DFT results

Compound; System; Method; Remark; Result
an isolated pair of neutral Tc and W atoms; lowest electronic state found, head-on collision, by centre-of-mass energy; scalar-relativistic ωB97M-V; not checked against measurements; "distance of closest approach (at 300 eV) 0.938 Å; distance of closest approach (at 1000 eV) 0.713 Å; distance of closest approach (at 3000 eV) 0.526 Å"
B + Nb system (two neutral atoms in free space); lowest state found, impact parameter b = 0, vs. Ecm; scalar-relativistic LDA; not checked against measurements; "distance of closest approach (at 1000 eV) 0.3768 Å; distance of closest approach (at 3000 eV) 0.2329 Å"
Zn + Ba system (two neutral atoms in free space); lowest state found, impact parameter b = 0, vs. Ecm; scalar-relativistic r2SCAN; not checked against measurements; "distance of closest approach (at 1 eV) 2.440 Å; distance of closest approach (at 3 eV) 2.103 Å; distance of closest approach (at 10 eV) 1.745 Å; distance of closest approach (at 30 eV) 1.439 Å; distance of closest approach (at 100 eV) 1.129 Å; distance of closest approach (at 300 eV) 0.886 Å"
an isolated pair of neutral Cl and Pt atoms; lowest electronic state found, head-on collision, by centre-of-mass energy; scalar-relativistic r2SCAN; not checked against measurements; "distance of closest approach (at 300 eV) 0.836 Å; distance of closest approach (at 1000 eV) 0.603 Å; distance of closest approach (at 3000 eV) 0.4253 Å"